Mo2CuNiAl8 (P4/mmm), neutral Ni-on-Mo antisite (Ni(Mo)) (next to 8 Al and 2 Cu), calculated in a cell of 24 atoms; PBEsol; electronic density of states near the Fermi level (within about 0.4 eV): 0.353 states/eV per atom